Calculated properties

According to a mean-field microkinetic model on r2SCAN+rVV10//rev-vdW-DF2 (worse than guessing on published processes), thermal ALD of Rh on Rh(111) from Rh(C2H4)2(acac), then B2H6 (doses: 10 Pa for 2 s then 100 Pa for 10 s, with 5 s purges, acac: acetylacetonate) (remark: this model missed its lab check; the model has no sink for the precursor's carbon, so any that stays limits growth; saturation is unsure, as dense layers rebuild the surface; the slab's lower magnetic state isn't used; no growth of Rh, with solid B13C2 favoured; that may be false, as this functional puts deposition too far uphill) has a net per-cycle Rh growth at 100 °C of 0.00 atoms/nm².